Calculated properties

transfer of one H atom from adsorbed SiH3N(C(CH3)(NCH(CH3)2))(CH(CH3)2) to the Ni-terminated δ-Ni2Si(100) surface (cell axes b < a < c) to leave adsorbed SiH2N(C(CH3)(NCH(CH3)2))(CH(CH3)2)
functional: harmonic transition-state theory on r2SCAN+rVV10//rev-vdW-DF2
remark: the same calculation in rev-vdW-DF2 missed its lab check on barriers; it probably has a faster way to split
log10 of the backward rate constant in s⁻¹ (300 °C, per site at unit coverages): 8.6
log10 of the reaction probability per collision from the gas (300 °C): 0.0

amorphous InGaZnO4 (cooled at 3 K/ps), O atom (bonded to 2 In and 1 Ga; 2.87 Å from the defect) at an O vacancy (charge +2; the missing O was bonded to 2 Ga and 2 Zn; nearest metals Ga at 2.1 Å, Zn at 2.2 Å, Zn at 2.3 Å, Ga at 2.3 Å and In at 3.4 Å)
functional: LAK on r2SCAN geometries
remark: such values missed their lab check; a learned potential made the glass
quadrupole coupling C_Q of ¹⁷O: 4.20 MHz

one Li atom on free-standing monolayer 1T-PtS2 with one S vacancy in the upper face
functional: r2SCAN+rVV10
remark: not checked against measurements
barrier to pass through the sheet from where it lands (from above): 1.87 eV
barrier to pass through the sheet from where it lands (from below): 1.94 eV

reaction HF + GeH(SiH3)3 → GeHF(SiH3)2 + SiH4 in aqueous solution, undissociated molecules at 1 mol/L in pure water, no explicit solvent
functional: LC-ωPBE-D3(BJ)/SMD//B3LYP-D4
remark: checked against only a few measurements; the continuum hydrates HF too weakly
Gibbs energy of reaction at 25 °C: -14.5 kJ/mol

gas-phase dissociation Si(O)MeCl⁺ → SiMeCl⁺ + O
functional: ωB97M-V//ωB97X-D3(BJ)
remark: not checked against measurements
dissociation energy at 0 K: 4.57 eV

CsCl-type YAl, r2SCAN structure
functional: HSE06 + Boltzmann transport with a constant mean free path
remark: the same calculation in r2SCAN missed its lab check
ordinary weak-field Hall coefficient at 295 K (negative if electron-like): -4.35 ×10⁻¹⁰ m³/C

excess fluorine atom in a-TiN, in one cell, at the most stable site, with nearby atoms Ti 2.06, Ti 2.12, Ti 2.20 Å away
functional: r2SCAN meta-GGA
remark: a learned potential made the glass
vibrational frequency of F in the fixed host (lowest of three modes): 309 cm⁻¹
vibrational frequency of F in the fixed host (middle of three modes): 341 cm⁻¹
vibrational frequency of F in the fixed host (highest of three modes): 386 cm⁻¹

interstitial C at the coincidence interface of NiAl(110) with Ta-terminated WC-type TaN(0001), one solute atom per 1.51 nm², matched at 13:20 surface cells, rotated by 16.1°, TaN strained by 1.5% and -0.6%
functional: DFT (PBEsol)
remark: the same calculation in r2SCAN missed its lab check; an idealized interface, with no sites tried inside the TaN; a lower, rearranged form isn't counted; the conductor would break within itself first
Rice-Wang change in the work of separation per solute atom (negative if embrittling) (solute on the NiAl fracture surface): 1.04 eV